Calculated properties

When Mo segregated to a substitutional site at the Σ5 (310)[001] STGB in fcc Cu (one Mo atom per 0.20 nm² of boundary, pulled along its normal at 0 K with the lateral lattice held, 40-site bicrystal 3.6 Å across at its narrowest with boundaries 12 Å apart) is calculated with RPBE (remark: not checked against measurements; usually a few % past an instability), the ideal tensile strength (the highest normal stress) is 16.6 GPa.

When tetragonal NbAl3 (No. 139) (D022 structure, under a constant hydrostatic tension of 2 GPa, in tension along [100], other stresses relaxed, stress and strain counted from the hydrostatic state) is calculated with PBEsol (remark: not checked against measurements; in r2SCAN an instability sets in before the peak), the ideal tensile strength (first peak of the true stress) is 20.9 GPa and the engineering tensile strain at the peak stress is 14.5 %.

When MgAl2O4 (Fd-3m) (spinel structure, in tension along [110], other stresses relaxed) is calculated with RPBE (remark: the same calculation in r2SCAN missed its lab check; in r2SCAN an instability sets in before the peak), the ideal tensile strength (first peak of the true stress) is 26.2 GPa.

When hexagonal SiC (No. 186) (6H polytype, in tension along [0001], other stresses relaxed) is calculated with r²SCAN (remark: this method missed its lab check), the ideal tensile strength (first peak of the true stress) is 48.4 GPa and the ratio of the ideal strength to the Young's modulus is 0.085.

When a periodically ordered alloy containing 1 Bi_Ge per 16 Ge lattice sites in Ge (No. 227) (neutral Ge15Bi cell of symmetry F-43m, in tension along [111], other stresses relaxed) is calculated with RPBE (remark: not checked against measurements; earlier instabilities weren't tested), the ideal tensile strength (first peak of the true stress) is 8.63 GPa, the engineering tensile strain at the peak stress is 16.2 % and the change in the ideal tensile strength from the pure host's is -20.8 %.

When cubic PtAl2 (No. 225) (fluorite-type structure, under a constant hydrostatic tension of 2 GPa, in tension along [100], other stresses relaxed, stress and strain counted from the hydrostatic state) is calculated with PBEsol (remark: not checked against measurements; in r2SCAN an instability sets in before the peak), the ideal tensile strength (first peak of the true stress) is 35.9 GPa and the engineering tensile strain at the peak stress is 52.5 %.

We ran r²SCAN on tetragonal CuAl2 (No. 140) (C16 structure, in tension along [110], other stresses relaxed) (remark: this method missed its lab check; the structure may change to another form before the highest stress; the functionals may not fail in the same way; in r2SCAN an instability sets in before the peak) and found that its ideal tensile strength (first peak of the true stress) is 14.8 GPa and its ratio of the ideal strength to the Young's modulus is 0.087.

When orthorhombic P (No. 64) (black-phosphorus-type structure, axes a < c < b, in tension along [010], other stresses relaxed) is calculated with optB88-vdW (remark: the same calculation in r2SCAN+rVV10 missed its lab check; in r2SCAN+rVV10 an instability sets in before the peak), the ideal tensile strength (first peak of the true stress) is 2.18 GPa.

When a periodically ordered alloy containing 1 Bi_As per 8 As lattice sites in GaAs (No. 216) (neutral Ga8As7Bi cell of symmetry F-43m, in tension along [111], other stresses relaxed) is calculated with HSE06 on r2SCAN geometries (remark: not checked against measurements; a rough estimate, from a coarse k-mesh; earlier instabilities weren't tested), the ideal tensile strength (estimated at r2SCAN's peak strain) is 11.8 GPa.